yttrium aluminum garnet (Y3Al5O12), Pd_Y center by r²SCAN with HSE06 band edges (remark: the carriers may be the host's own; a charge may not be stable) -> maximum stable charge state 2 e, lower end of the stable charge-state range -3 e